compound, system, method, remark, Gibbs energy change ΔG for forming the prereaction complex from the separated reactants at 25 °C [kJ/mol], Gibbs free energy of the first transition state (Si-F bond formation) relative to the separated reactants at 25 °C [kJ/mol], Gibbs free energy of the first intermediate (adduct) relative to the separated reactants at 25 °C [kJ/mol], Gibbs free energy of TS2 (Si–Ge bond cleavage) relative to the separated reactants at 25 °C [kJ/mol], "Gibbs free energy change at 25 °C from the separated reactants to the second intermediate, with the bond broken and a new group bonded to the central atom [kJ/mol]", Gibbs free energy of TS3 (H transfer) relative to the separated reactants at 25 °C [kJ/mol]
"breaking of the Si-Ge bond in a cluster model of SiGe, Si(GeH3)(OH)2-GeH3, on reaction with F⁻ in the aqueous phase", "associative attack at 1 molar etchant, with 4 more water molecules included explicitly", ωB97M-V/C-PCM//B3LYP-D4, this method missed its lab check, 7.1, 23.6, 8.7, 12.2, -8.3, 3.9